{"compound": "MeOH adsorbed on a free sheet of graphene", "system": "adsorbed as the whole molecule, 0.77 per square nanometre", "method": "r²SCAN+rVV10", "smallest interatomic distance between non-bonded adsorbate H and surface C atoms [Å]": 2.65, "largest C-H bond length change, adsorbed minus free molecule [Å]": 0.009, "largest C-O bond length change, adsorbed minus free molecule [Å]": -0.002, "largest O-H bond length change, adsorbed minus free molecule [Å]": 0.001}